formula  case  theory  remark  result
(0001) surface of ruthenium, initially bare, with 4.0 chlorine atoms added per square nanometer  recoil ejection of Cl from the surface, kick along the outward normal to the Cl atom, which has 3 Cl-Ru bonds to the surface and is outermost, 0.76 nm² cell at 0 K, one trajectory after a recoil of 4.087 eV  r2SCAN molecular dynamics  -  Cl kinetic energy perpendicular to the surface at 12.94 fs 3.29 eV; Cl kinetic energy perpendicular to the surface at 24.23 fs 2.41 eV; Cl kinetic energy perpendicular to the surface at 40.61 fs 1.53 eV; Cl kinetic energy perpendicular to the surface at 61.39 fs 0.94 eV; Cl kinetic energy perpendicular to the surface at 82.69 fs 0.66 eV
hydroxylated monoclinic HfO2(-111), with 2.3 terminal OH and 2.3 bridging OH per nm², then modified (OH replaced by Cl: 3.1 per nm²)  recoil ejection of Cl from the surface, kick along the outward normal to the Cl atom, which has 2 Cl-Hf bonds to the surface and lies 0.28 Å below the highest atom, 1.31 nm² cell at 0 K, one trajectory after a recoil of 6.889 eV  r2SCAN molecular dynamics  the fragment may still share charge with the slab where its flight was stopped  Cl kinetic energy perpendicular to the surface at 80.75 fs 1.93 eV
(110) surface of copper, initially bare, with 1.4 chlorine atoms added per square nanometer  recoil ejection of Cl from the surface, kick along the outward normal to the Cl atom, which has 2 Cl-Cu bonds to the surface and is outermost, 0.72 nm² cell at 0 K, one trajectory after a recoil of 4.014 eV  r2SCAN molecular dynamics  the fragment may still share charge with the slab where its flight was stopped  Cl kinetic energy perpendicular to the surface at 13.04 fs 3.22 eV; Cl kinetic energy perpendicular to the surface at 24.44 fs 2.37 eV; Cl kinetic energy perpendicular to the surface at 40.91 fs 1.53 eV; Cl kinetic energy perpendicular to the surface at 57.68 fs 1.07 eV; Cl kinetic energy perpendicular to the surface at 81.7 fs 0.78 eV
β-Si3N4(0001) with 6.0 NH2 and 6.0 NH per nm², then modified (NH2 replaced by Cl: 0.7 per nm²)  recoil ejection of Cl from the surface, kick along the outward normal to the Cl atom, which has 1 Cl-Si bond to the surface and lies 0.48 Å below the highest atom, 1.50 nm² cell at 0 K, one trajectory after a recoil of 6.45 eV  r2SCAN molecular dynamics  the fragment may still share charge with the slab where its flight was stopped  Cl kinetic energy perpendicular to the surface at 8.8 fs 5.70 eV; Cl kinetic energy perpendicular to the surface at 19.3 fs 4.56 eV; Cl kinetic energy perpendicular to the surface at 29.8 fs 3.77 eV; Cl kinetic energy perpendicular to the surface at 40.3 fs 3.25 eV; Cl kinetic energy perpendicular to the surface at 52.3 fs 2.87 eV
Si(111), with one H on each top Si atom, then modified (added HCl: 2.6 per nm²)  recoil ejection of Cl from the surface, kick along the outward normal to the Cl atom, which has 1 Cl-Si bond to the surface and is outermost, 1.15 nm² cell at 0 K, one trajectory after a recoil of 3.997 eV  r2SCAN molecular dynamics  -  Cl kinetic energy perpendicular to the surface at 281.07 fs 0.28 eV